Crystal	System	Functional	Remark	Result
H2S adsorbed on bare In0.5Ga0.5As(110)	coverage 0.69 per nm², intact	ωB97M-V//r²SCAN+rVV10	the same calculation in r2SCAN+rVV10 missed its lab check; the alloy is an ordered stand-in	adsorbate binding energy Eb (more negative = stronger binding) -0.72 eV
AlHBr₂* on Al/Sc-terminated Al₃Sc(111)	-	optB88-vdW//rev-vdW-DF2	the same calculation in rev-vdW-DF2 missed its lab check; some starts fell apart, so it may be short-lived	adsorption energy ΔE_ads (exothermic negative) -1.93 eV; formation energy (reference species: Al(s), HBr(g), H₂(g)) -3.81 eV
Ga(NMe2)3 adsorbed on α-cristobalite SiO2(101) with 4.9 single silanols per nm²	not dissociated, surface concentration 0.61E14 cm-2	HSE06-D3//r²SCAN+rVV10	the same calculation in r2SCAN+rVV10 missed its lab check; counts from the monomer, though the vapour can be largely dimers; at best metastable, as a reacted form is lower in r2SCAN+rVV10	adsorbate binding energy Eb (more negative = stronger binding) -1.40 eV
surface-bound SiF₄ on silicon-terminated tetragonal MoSi₂(112)	-	r²SCAN+rVV10//rev-vdW-DF2	the same calculation in rev-vdW-DF2 missed its lab check	adsorption energy ΔE_ads (exothermic negative) -0.26 eV; E_form (ref. HF(g), SiH₄(g), H₂(g)) -5.80 eV
CF3COOH adsorbed on Ru(0001), with a full layer of H in fcc hollows	coverage 0.99 per nm², intact	r²SCAN+rVV10	not checked against measurements; at best metastable, as a reacted form is lower in r2SCAN+rVV10	adsorbate binding energy Eb (more negative = stronger binding) -0.41 eV
Pt(MeCp)Me3 adsorbed on bare α-Al2O3(0001)	coverage 0.73 per nm², intact	rev-vdW-DF2//r²SCAN+rVV10	not checked against measurements	adsorbate binding energy Eb (more negative = stronger binding) -1.12 eV
AlMe2Cl adsorbed on bare zinc-blende ZnS(110)	not dissociated, surface concentration 0.82E14 cm-2	r²SCAN+rVV10	this method missed its lab check; counts from the monomer, though the vapour can be largely dimers	adsorbate binding energy Eb (more negative = stronger binding) -1.61 eV
adsorbed CF₂ on the clean p(2×2)-reconstructed Si₀.₅Ge₀.₅(100) surface with buckled dimers	not dissociated, surface concentration 0.82E14 cm-2	rev-vdW-DF2//r²SCAN+rVV10	the same calculation in r2SCAN+rVV10 missed its lab check; one random arrangement of the alloy	adsorbate binding energy Eb (more negative = stronger binding) -1.92 eV
AsH₃/a-HfO₂ with 6.7 surface OH groups per nm²	not dissociated, surface concentration 0.84E14 cm-2	RPBE-D3//r²SCAN+rVV10	not checked against measurements; one small patch, and a learned potential made the glass	adsorbate binding energy Eb (more negative = stronger binding) -0.52 eV
surface-bound SiCl₃I on IrSi (011) in the b < a < c axis setting, Si-terminated	-	rev-vdW-DF2	this method missed its lab check	adsorption energy ΔE_ads (exothermic negative) -0.63 eV; ΔE_form (ref. HCl(g), SiH₄(g), HI(g), H₂(g)) -3.63 eV
HfCl₄ on Si(111) whose top Si atoms each carry one CH₃	not dissociated, surface concentration 0.87E14 cm-2	CCSD(T)-corrected RPA+rSE//r²SCAN+rVV10	not checked against measurements	adsorbate binding energy Eb (more negative = stronger binding) -0.36 eV
aniline adsorbed on bare rutile TiO2(110)	not dissociated, surface concentration 0.87E14 cm-2	ωB97M-V//r²SCAN+rVV10	depends on the slab's thickness	adsorbate binding energy Eb (more negative = stronger binding) -1.88 eV